{"formula": "Mo1 V2(110) surface", "sg": "#139", "case": "12.8 Å film", "xc": "DFT (PBEsol)", "work function Φ [eV]": 4.81}
{"formula": "Ag2 Sb1 Se1 Te2", "sg": "#36", "xc": "PET-OMat-S (machine-learned potential)", "enthalpy of formation [eV per atom]": -0.06}
{"formula": "VPt2S6", "sg": "P-3m1", "case": "Cr substituting for V, 1 in 4", "xc": "rVV10", "electronic density of states near the Fermi level (within about 0.4 eV) [states/eV per atom]": 0.344, "spin polarisation near the Fermi level [%]": 66.67, "total magnetic moment per cell [μ_B]": 5.569, "max. atomic spin moment m_s [μ_B]": 2.638}
{"formula": "delta-Al3Ni2", "case": "Al-site Sc (6-fold site), 1 in 18", "xc": "DFT (r2SCAN)", "unit-cell edge length a [Å]": 4.039, "unit cell dimension c [Å]": 4.879, "mean dopant-site bond length (CN = 6) [Å]": 2.494, "ΔV/V (per-atom volumes) [%]": 2.020}
{"formula": "Cu1 Ga2 Pd3(110) surface", "sg": "#123", "case": "6.6 Å film", "xc": "TM", "remark": "doubtful", "electronic density of states near the Fermi level (within about 0.2 eV) [states/eV per atom]": 0.251}
{"formula": "Ca5 Sb1 Sn2", "sg": "#69", "case": "Sn-site Zn, 1 in 8", "xc": "hybrid DFT (HSE06)", "electronic density of states near the Fermi level (within about 0.4 eV) [states/eV per atom]": 0.338}
{"formula": "Ge1 Pt2", "sg": "#139", "case": "Ge-site Al, 1 in 8", "xc": "r2SCAN+SOC", "energy of substitution [eV]": -1.37}
{"formula": "Co3 Si1", "sg": "#194", "case": "Co-site Ta, 1 in 18", "xc": "hybrid DFT (HSE06)", "electronic density of states near the Fermi level (within about 0.4 eV) [states/eV per atom]": 0.447}
{"formula": "Ag3 Se8 Sn1 Y3", "sg": "#166", "case": "Ag-site Pb, 1 in 6", "xc": "r2SCAN+rVV10+SOC", "remark": "doubtful: it includes the strain energy of another functional's geometry", "energy of substitution [eV]": -0.62}
{"formula": "211 MAX phase V2AlC", "case": "vanadium-site Pb, 25% Pb", "xc": "DFT (PBEsol)", "remark": "doubtful: the cells may differ in a second way, such as a distortion that only some of them made, so their differences needn't come from the stated change", "electronic density of states near the Fermi level (within about 0.4 eV) [states/eV per atom]": 0.570}
{"formula": "orthorhombic LaGaO3", "sg": "Pnma", "case": "C substituting for O (site 1 of 2), 1 in 24", "xc": "hybrid DFT (HSE06)", "unit-cell edge length a [Å]": 5.544, "lattice constant b [Å]": 7.803, "unit cell dimension c [Å]": 5.529, "mean dopant-site bond length (CN = 2) [Å]": 2.015, "ΔV/V (per-atom volumes) [%]": 1.411}
{"formula": "Zr6GaBi2", "sg": "P-62m", "case": "neutral Zr vacancy (12-fold site), 27-atom cell, from the pure elements", "xc": "PET-OMAD-S (machine-learned potential)", "formation energy E_f [eV]": 1.97}